First-principles data

| Crystal | Symmetry | Theory | Result |
|---|---|---|---|
| RuIn4 | Im-3m | r²SCAN | Drude plasma frequency 4.58 eV; square root of the mean-square Fermi velocity 5.85 ×10⁵ m/s; electrical resistivity times electron MFP 14.2 ×10⁻¹⁶ Ω m² |
| Sc3Ag2Ga | P4/mmm | r²SCAN | cell volume per atom 19.5 Å³/atom |
| MnPdTeO6 | P-31c | r2SCAN+U | electron mass m* in the basal (ab) plane 5.4 m₀; me* along c 5.4 m₀ |
| V6MnSi | Pm-3 | r²SCAN | Curie point Tc 303 K; molecular-field ordering temperature 413 K; Curie-Weiss temperature θCW -440 K; energy width of the spin-wave spectrum 285 meV |